| crystal | case | method | mean S–Ga distance over 3 neighbors of the defect S atom in a 64-site cell with one k-point [angstrom] |
|---|---|---|---|
| zinc-blende GaAs | Zn incorporated on the Ga sublattice complexed with S incorporated on the As sublattice, charge state 0, C_3v symmetry | HSE06 at r2SCAN's lattice | 2.442 |